First-principles data

Calculations on La3ONSe2 (space group C2/m) with DFT-r2SCAN yield a shortest La–N distance of 2.25 angstrom, a shortest La–O distance of 2.41 angstrom and a shortest La–Se distance of 3.00 angstrom.